Calculated properties

Calculations on ordered PbS0.25Se0.25Te0.5 (Imm2) with LDA (remark: doubtful: it includes the strain energy of another functional's geometry) yield an energy relative to the ordered P4/mmm structure of -13.71 meV atom⁻¹.